First-principles data

Crystal; Space group; System; Functional; Distance from cesium to the furthest atom in its first coordination sphere [Å]; Mean transverse strain ε_trans [%]
cesium rubidium bromide Cs3RbBr4; Cmmm; +1% [001] uniaxial strain; r2SCAN; 3.688; -0.366